detailed balance with unit sticking on RPBE//rev-vdW-DF2 predicts that the SiH2Br2 adsorbate on W(110) (remark: the same calculation in rev-vdW-DF2 missed its lab check on binding energies; some starts fell apart, so it may be short-lived) has a log10 of the rate constant for desorption in s⁻¹ at 200 °C of -2.2, a log10 of the rate constant for desorption in s⁻¹ at 300 °C of 1.1 and a log10 of the rate constant for desorption in s⁻¹ at 400 °C of 3.4.
r2SCAN gives the (32-53) twin boundary in WC-type TaN (remark: not checked against measurements; a lower structure may exist) a grain boundary energy of 3.325 J m⁻² and a grain-boundary free volume per unit area of 0.63 Å.
rev-vdW-DF2 with HSE06 band edges predicts that a B-on-Ga substitution (B_Ga) in zinc blende gallium monoarsenide (F-43m, No. 216) (with the pure elements as reservoirs) (remark: not checked against measurements) has a formation energy with the Fermi level at midgap of 1.34 eV and an equilibrium charge state for a mid-gap Fermi level of 0.00 e.
scalar-relativistic ωB97M-V gives an isolated pair of neutral B and O atoms (lowest electronic state found, relative to the separate atoms) (remark: not checked against measurements) an interatomic potential energy U(r) at r = 0.6 Å of 67.30 eV, an interatomic potential energy U(r) at r = 0.7 Å of 30.58 eV, an interatomic potential energy U(r) at r = 0.8 Å of 10.36 eV, an interatomic potential energy U(r) at r = 0.9 Å of -0.337 eV and an interatomic potential energy U(r) at r = 1 Å of -5.625 eV.
HSE06 gives an O vacancy near the interface of amorphous Al2O3 on amorphous InGaZnO4 (5.1 Å into the amorphous InGaZnO4 from interface 1, at a site bonded to 2 Ga + 2 Zn) (remark: one site in one model) a net spin magnetic moment in charge state +2 of 0.00 Bohr magnetons and a nearest Zn–Zn spacing across the vacancy for q = +2 of 2.89 Å.
r2SCAN + T-matrix and Boltzmann transport gives a Mg-on-Ge substitution (Mg_Ge) in zinc blende Ge0.5Si0.5 (F-43m, No. 216) (ordered model, neutral, 2 unpaired electrons, 1e20 defects/cm³) (remark: this method missed its lab check; leaves out scattering by the defect's spin or reorientation; the change in the bonds probably reaches beyond the atoms calculated; rough, as its electronic state depends on the k-points; the real, disordered material conducts heat much less well; sensitive to a small gap between the defect's levels) a lattice thermal conductivity κ_L at 200 K of 58.1 W/(m·K), a lattice thermal conductivity κ_L at 400 K of 35.7 W/(m·K) and a lattice thermal conductivity κ_L at 600 K of 27.5 W/(m·K).
RPBE on rescaled r2SCAN geometries gives an extra C atom in amorphous Ti42Si8N50 (in one cell, at the highest saddle of the easiest endless path, with nearby atoms Ti 1.99, Ti 2.01, Ti 2.13 Å away, without zero-point energy) (remark: not checked against measurements; for H in metallic glasses such barriers are mostly above the measured ones; a learned potential made the glass) an activation energy of permeation (per atom, from diamond) of 2.70 eV and an activation energy of the diffusion coefficient of 3.71 eV.
RPBE//r2SCAN+rVV10 predicts that the reaction Me* + H* → CH4 (ligand's removal by adsorbed hydrogen; following CH4 → Me* + H*) on Rh(111) clean surface (0.99 nm² cell) (remark: not checked against measurements; its electronic state is in doubt; r2SCAN+rVV10's magnetism here may be an artefact; the reference surface isn't in its lowest form) has an E_rxn to fully separated products of -0.67 eV, a ΔE_rxn (adsorbed products, before desorption) of -0.48 eV and an E_des (product) of -0.19 eV.
r2SCAN gives an O interstitial complexed with interstitial H (O_i–H_i) in hexagonal lanthanum sesquioxide (P-3m1, No. 164) (charge -1, on the O site with 6 La at 2.73 Å) (remark: such values missed their lab check) an initial-state O 1s BE shift vs. pristine bulk (one atom at 1.2 Å from the defect center, lower-valued of 2 distinct environments there) of -0.31 eV, an initial-state chemical shift of the oxygen 1s binding energy, referenced to the perfect lattice, for the atom with the higher value of 2 distinct kinds lying 1.2 Å from the centre of the defect of -0.20 eV, an initial-state chemical shift of the O 1s binding energy with respect to the defect-free host, averaged over 4 atoms located 3.1 Å from the center of the defect of -0.09 eV, an initial-state chemical shift of the O 1s binding energy with respect to the defect-free host, averaged over 2 atoms located 3.5 Å from the center of the defect of -0.31 eV and a ΔE_B(O 1s) w.r.t. perfect bulk (initial-state approx., 1 atom, 4.1 Å from defect center) of -0.09 eV.
optB88-vdW//rev-vdW-DF2 gives the reaction CH2NH* → CHNH* + H* on Si-terminated TiSi(210) (axes b < c < a) (remark: the same calculation in rev-vdW-DF2 missed its lab check) a forward barrier E_a,fwd, referenced to the adsorbed reactant of 0.67 eV and an E_a,app (from the gas-phase reactant) of -0.93 eV.
r2SCAN+rVV10 gives perovskite SrTiO3 with 4 Ba for Sr in 8 formula units (one quasi-random cell, (001) film at +2% biaxial strain, space group Ama2, pseudocubic axes a ≤ b) (remark: not checked against measurements; for one orientation of the dopants; the cell is polar, so this may be a frozen ferroelectric's response; omits the quantum motion that keeps real SrTiO3 non-polar; includes local shifts around the defects) an ionic contribution to the polarization based on formal charges of 26.9 μC/cm².
r2SCAN ΔSCF on r2SCAN+rVV10 geometries gives a Cl atom (bonded to Al) of intact adsorbed AlMe2Cl on amorphous SiO2 surface at a coverage of 4.1 Si-CH3 groups per nm² (coverage 0.69 per nm²) (remark: its lab check passed, but had no case like this; one small patch, and a learned potential made the glass) a Cl 2p3/2 core-level binding energy (CLBE, from the surface's pre-adsorption vacuum level, aligned to one measured peak) of 203.27 eV.
HSE06 gives interstitial Mn in diamond cubic Si (Fd-3m) (charge +1, spin 2, about C3v symmetry, nucleus: Mn with 10 Si at 2.40 to 2.78 Å, part of the defect and with the most spin) (remark: not checked against measurements) a ⁵⁵Mn NQCC (eQV_zz/h) of -46.3 MHz and a quadrupole asymmetry parameter of 0.00.
scalar-relativistic PBE0 gives a neutral Ca atom interacting with a neutral Zr atom in vacuum (lowest electronic state found, head-on collision, by centre-of-mass energy) (remark: not checked against measurements) an apsis of the collision at 1 eV of 2.128 Å, an apsis of the collision at 3 eV of 1.907 Å, an apsis of the collision at 10 eV of 1.626 Å, an apsis of the collision at 30 eV of 1.360 Å, an apsis of the collision at 100 eV of 1.064 Å and an apsis of the collision at 300 eV of 0.814 Å.
PBE0-D3(BJ)//ωB97X-D3(BJ) gives electron-impact dissociative attachment of WF5Cl gas forming WF5 and Cl⁻ (remark: not checked against measurements) a thermodynamic energy threshold E_thr at 0 K of -0.24 eV.
RPBE on r2SCAN geometries predicts that the recoil ejection of Si from the surface of rearranged form of amorphous Si3N4 with NH2 and NH (kick along the outward normal to the Si atom, which has 4 Si-N bonds to the surface and lies 3.29 Å below the highest atom, 1.16 nm² cell at 0 K) (remark: not checked against measurements; a learned potential made the glass) has an energy to remove a neutral Si atom to infinity without relaxation of 13.73 eV.
LAK on r2SCAN geometries predicts that ZnO:F (P6₃mc) with [F] = 5.9×10²⁰ cm⁻³ (1.39% of O sites) (periodic array of neutral dopants, at the undoped r2SCAN lattice, no spin-orbit coupling) (remark: the same calculation in HSE06 missed its lab check) has an absorption-edge blueshift of the pristine host in the rigid-band approximation (RBA) at equivalent electron doping of 0.923 eV, an electron effective mass from the plasma frequency (undoped host, rigid bands, same n) of 0.398 m₀ and an unscreened Drude plasma frequency of the pure host with equivalent rigid-band electron doping of 1.43 eV.
r2SCAN gives an In atom (bonded to 6 O; 2.61 Å from the defect) at interstitial H (charge -1; as a hydroxyl; nearest metals Zn at 2.5 Å, In at 2.6 Å, In at 2.6 Å, In at 3.0 Å and In at 3.3 Å) in non-crystalline In–Ga–Zn oxide with [In]:[Ga]:[Zn] = 10:1:1 (remark: such values missed their lab check, which had only other elements; a learned potential made the glass; it may ionize in a larger cell; metals trap two of the electrons, and in HSE06 such forms are almost never as stable as charge +1) a C_Q(¹¹⁵In) of -147 MHz and a η (EFG) of 0.72.
transition-state theory on r2SCAN+rVV10 predicts that tetrakis(tert-butoxo)hafnium adsorbed on clean TiSi2(001) with the C54 structure (1.57 nm² cell) (remark: not checked against measurements; the slab has a lower form) has an Arrhenius E_a for molecular desorption at 250 °C of 3.49 eV, a log₁₀ of the Arrhenius prefactor for desorption of the intact molecule, in s⁻¹, at 250 °C of 24.5, a base-10 logarithm of the rate constant for desorption of the intact molecule in s⁻¹ at 150 °C of -17.1, a base-10 logarithm of the rate constant for desorption of the intact molecule in s⁻¹ at 250 °C of -9.1, a base-10 logarithm of the rate constant for desorption of the intact molecule in s⁻¹ at 350 °C of -3.7 and a base-10 logarithm of the rate constant for desorption of the intact molecule in s⁻¹ at 450 °C of 0.2.
r2SCAN+rVV10 predicts that the reaction NH2* + H* → NH3(g) (recombinative desorption) at two neighbouring top atoms (Ga-NH2 and Ga-H) on otherwise hydrogen-covered GaN (0001) face with a single Mg atom incorporated at the closest equivalent outermost-layer site not directly bonded to the reaction center (H on three top atoms in four, 1.05 nm² cell) (remark: this method missed its lab check on barriers; the surface rearranged as it relaxed) has an activation energy of 0.26 eV, a reverse activation barrier measured from the adsorbed final state of 1.35 eV and an overall barrier height, largest energy difference between any state and a later, higher one, counting desorption of 1.46 eV.
harmonic transition-state theory on optB88-vdW//rev-vdW-DF2 gives the reaction Si(CH3)(N(C(CH3)(NCH3))(CH3))* → SiN(C(CH3)(NCH3))(CH3)* + CH3* on Ru(0001) (remark: the same calculation in rev-vdW-DF2 missed its lab check on barriers) a log10 of the rate constant of the forward reaction in s⁻¹ at 200 °C of -0.6, a log10 of the rate constant of the forward reaction in s⁻¹ at 300 °C of 1.8, a log10 of the rate constant of the forward reaction in s⁻¹ at 400 °C of 3.4 and a lg(k_rev/s⁻¹) at 300 °C, site-normalised, unit coverages of 5.3.
r2SCAN+rVV10 predicts that t-phase (P42/nmc) ZrO2 with Al and Sc dopants on 6.25% and 6.25% of the cation sites and compensating vacancies on 3.12% of the O sublattice (stress-free, one quasi-random Zr28Al2Sc2O62 cell) (remark: the tetragonal cell is distorted, and is tetragonal only on average) has a V/N_cation of 33.25 Å3.
r2SCAN+rVV10 predicts that Cr adatom on free-standing 1H-MoSe2 monolayer with a MoSe_3 vacancy cut from the upper face, one Mo removed with three of its Se neighbours (where it lands from below) (remark: this method missed its lab check) has a height above the mid-plane of the sheet of -0.38 Å.
r2SCAN+rVV10 gives SiH(NMe2)3 adsorbed on amorphous Al2O3 with 7.2 OH per nm² (coverage 0.90 per nm², intact) (remark: one small patch, and a learned potential made the glass; the surface is metastable, as it has a lower form) a Bader net charge on the adsorbed molecule or its fragments of 0.07 e and an adsorbate-induced shift of the vacuum level of -1.14 eV.